Calculated properties

When Ag on Ga's site in InGaZnO4 [P2/m] (Ga and Zn ordered in rows, charge 0, atom: O with 1 Ag at 1.99 Å and 3 In at 2.23 to 2.26 Å, 2.0 Å from the defect) is calculated with PBEsol ΔSCF on r2SCAN geometries (remark: such values missed their lab check; less sure, as charge may have moved towards the hole), the oxygen 1s core-electron binding energy minus its value at the same site in the defect-free lattice is 0.15 eV and the O 1s core-level binding energy shift relative to the average over O sites in the perfect crystal is 0.03 eV.